{"formula": "orthorhombic Ba2Sb2O7", "sg": "Imma, orthorhombic", "case": "at a temperature of 300 K", "xc": "r2SCAN", "a-axis phonon thermal conductivity κph [W m-1 K-1]": 3.1, "lattice thermal conductivity along [010] [W m-1 K-1]": 3.3, "c-axis phonon thermal conductivity kph [W m-1 K-1]": 2.6}
{"formula": "rhombohedral Ni2FeAsO6", "sg": "R3, rhombohedral", "case": "at a temperature of 300 K", "xc": "r2SCAN+U", "lattice thermal conductivity (kL) [W m-1 K-1]": 15, "isotopically pure lattice thermal conductivity [W m-1 K-1]": 15, "lattice thermal conductivity κL for 100 nm grains [W m-1 K-1]": 8.3, "lattice contribution to the thermal diffusivity [mm²/s]": 4.7, "volumetric heat capacity at constant volume [MJ/(m³ K)]": 3.16, "heat-capacity-weighted anharmonic linewidth-to-frequency ratio in percent": 1.3}
{"formula": "mcconnellite (cuprous chromite)", "case": "at a temperature of 600 K", "xc": "r2SCAN+U", "lattice thermal conductivity (kL) [W m-1 K-1]": 26, "isotopically pure lattice thermal conductivity [W m-1 K-1]": 26, "lattice thermal conductivity κL for 100 nm grains [W m-1 K-1]": 16, "lattice contribution to the thermal diffusivity [mm²/s]": 7.4, "volumetric heat capacity at constant volume [MJ/(m³ K)]": 3.50, "heat-capacity-weighted anharmonic linewidth-to-frequency ratio in percent": 2.6}
{"formula": "MgSnF6", "sg": "R-3", "case": "at 600 K", "xc": "r2SCAN", "a-axis phonon thermal conductivity κph [W m-1 K-1]": 2.7, "lattice thermal conductivity along [010] [W m-1 K-1]": 2.7, "c-axis phonon thermal conductivity kph [W m-1 K-1]": 3.7}
{"formula": "orthorhombic LuGaO3", "case": "at a temperature of 300 K", "xc": "r2SCAN", "a-axis phonon thermal conductivity κph [W m-1 K-1]": 6.1, "lattice thermal conductivity along [010] [W m-1 K-1]": 6.0, "c-axis phonon thermal conductivity kph [W m-1 K-1]": 6.7}
{"formula": "monoclinic Y2NiCoO6", "sg": "P2_1/c, monoclinic", "case": "at a temperature of 300 K", "xc": "r2SCAN+U", "lattice thermal conductivity (kL) [W m-1 K-1]": 7.5, "isotopically pure lattice thermal conductivity [W m-1 K-1]": 7.5, "lattice thermal conductivity κL for 100 nm grains [W m-1 K-1]": 5.1, "lattice contribution to the thermal diffusivity [mm²/s]": 2.5, "volumetric heat capacity at constant volume [MJ/(m³ K)]": 3.03, "heat-capacity-weighted anharmonic linewidth-to-frequency ratio in percent": 1.6}
{"formula": "orthorhombic BaSrZnS3", "sg": "Pnma, orthorhombic", "case": "at a temperature of 600 K", "xc": "r2SCAN+rVV10", "lattice thermal conductivity (kL) [W m-1 K-1]": 1.3, "isotopically pure lattice thermal conductivity [W m-1 K-1]": 1.3, "lattice thermal conductivity κL for 100 nm grains [W m-1 K-1]": 1.1, "lattice contribution to the thermal diffusivity [mm²/s]": 0.80, "volumetric heat capacity at constant volume [MJ/(m³ K)]": 1.64, "heat-capacity-weighted anharmonic linewidth-to-frequency ratio in percent": 4.1}
{"formula": "rhombohedral Ba4LaMn3O12", "sg": "R-3m, rhombohedral", "case": "at a temperature of 300 K", "xc": "r2SCAN+U", "remark": "metallic, and in good metals electrons carry most of the heat; the lattice part leaves out scattering by electrons, so may be too high", "a-axis phonon thermal conductivity κph [W m-1 K-1]": 1.3, "lattice thermal conductivity along [010] [W m-1 K-1]": 1.3, "c-axis phonon thermal conductivity kph [W m-1 K-1]": 1.3}
{"formula": "monoclinic Ga3AsTeSe2", "sg": "Cm, monoclinic", "case": "at a temperature of 600 K", "xc": "r2SCAN+rVV10", "a-axis phonon thermal conductivity κph [W m-1 K-1]": 2.8, "lattice thermal conductivity along [010] [W m-1 K-1]": 3.8, "c-axis phonon thermal conductivity kph [W m-1 K-1]": 2.7}
{"formula": "YBiNi2O6", "sg": "R3", "case": "at 300 K", "xc": "r2SCAN+U", "a-axis phonon thermal conductivity κph [W m-1 K-1]": 8.4, "lattice thermal conductivity along [010] [W m-1 K-1]": 8.4, "c-axis phonon thermal conductivity kph [W m-1 K-1]": 8.2}
{"formula": "rhombohedral Sr2TeSe", "sg": "R-3m, rhombohedral", "case": "at a temperature of 300 K", "xc": "r2SCAN+rVV10", "lattice thermal conductivity (kL) [W m-1 K-1]": 8.0, "isotopically pure lattice thermal conductivity [W m-1 K-1]": 8.3, "lattice thermal conductivity κL for 100 nm grains [W m-1 K-1]": 5.7, "lattice contribution to the thermal diffusivity [mm²/s]": 6.7, "volumetric heat capacity at constant volume [MJ/(m³ K)]": 1.20, "heat-capacity-weighted anharmonic linewidth-to-frequency ratio in percent": 0.84}
{"formula": "monoclinic Sr4SeS3", "sg": "C2/m, monoclinic", "case": "at a temperature of 600 K", "xc": "r2SCAN+rVV10", "a-axis phonon thermal conductivity κph [W m-1 K-1]": 3.6, "lattice thermal conductivity along [010] [W m-1 K-1]": 3.9, "c-axis phonon thermal conductivity kph [W m-1 K-1]": 3.2}
{"formula": "Cs2Zn3O4", "sg": "Ibam", "case": "at 300 K", "xc": "r2SCAN", "a-axis phonon thermal conductivity κph [W m-1 K-1]": 3.7, "lattice thermal conductivity along [010] [W m-1 K-1]": 2.7, "c-axis phonon thermal conductivity kph [W m-1 K-1]": 1.2}
{"formula": "α-indium iodate", "case": "at a temperature of 600 K", "xc": "r2SCAN", "lattice thermal conductivity (kL) [W m-1 K-1]": 0.71, "isotopically pure lattice thermal conductivity [W m-1 K-1]": 0.71, "lattice thermal conductivity κL for 100 nm grains [W m-1 K-1]": 0.69, "lattice contribution to the thermal diffusivity [mm²/s]": 0.30, "volumetric heat capacity at constant volume [MJ/(m³ K)]": 2.34, "heat-capacity-weighted anharmonic linewidth-to-frequency ratio in percent": 7.6}
{"formula": "tetragonal MgGaAlTe4", "sg": "I-4, tetragonal", "case": "at a temperature of 300 K", "xc": "r2SCAN+rVV10", "lattice thermal conductivity (kL) [W m-1 K-1]": 4.8, "isotopically pure lattice thermal conductivity [W m-1 K-1]": 4.9, "lattice thermal conductivity κL for 100 nm grains [W m-1 K-1]": 2.7, "lattice contribution to the thermal diffusivity [mm²/s]": 3.9, "volumetric heat capacity at constant volume [MJ/(m³ K)]": 1.22, "heat-capacity-weighted anharmonic linewidth-to-frequency ratio in percent": 0.88}
{"formula": "La2SiO4(CN2)", "sg": "P21/c", "case": "at 300 K", "xc": "r2SCAN", "a-axis phonon thermal conductivity κph [W m-1 K-1]": 1.4, "lattice thermal conductivity along [010] [W m-1 K-1]": 1.4, "c-axis phonon thermal conductivity kph [W m-1 K-1]": 1.3}